Calculated properties

Zr2TiNbC2Si2 (Pmm2, no. 25) was studied in PBE, where its calculated bandgap equals 0.00 eV.
Rb3GaO3 (C2/m, no. 12) was studied in HSE06@PBE, where its calculated bandgap equals 4.26 eV.
lutetium fluoride (LuF3) (P-3m1, no. 164) (uniaxial [0001] strain of -2.4%) was studied in GW (G0W0@PBE) (remark: doubtful), where its calculated bandgap equals 7.16 eV.
tin dioxide (SnO2) (P4_2/nmc, no. 137) (keeping the ZrO2 lattice) was studied in r²SCAN0, where its calculated bandgap equals 3.67 eV. Experimentally, SnO2 (phase not stated) has a band gap of 3.5 eV (approximate value, undoped n-type).